DFT results

With harmonic transition-state theory on RPBE//rev-vdW-DF2, we obtain for the reaction Ru(CH2CHCHCH2)(PhEt)* → Ru(PhEt)* + CH2CHCHCH2* on Ru(10-11) (PhEt: ethylbenzene) (remark: the barrier may be far too high, as the path may not begin at the reactant's lowest pose; the saddle is mainly another motion than the bond's breaking) a log10 k_fwd (s⁻¹) at 200 °C of 7.7, a log10 k_fwd (s⁻¹) at 300 °C of 8.7, a log10 k_fwd (s⁻¹) at 400 °C of 9.5, a log10 of the reverse rate constant in s⁻¹ at 300 °C, per site at unit coverages of 3.5 and a log10 of the reaction probability per incident gas molecule at 300 °C of 0.0.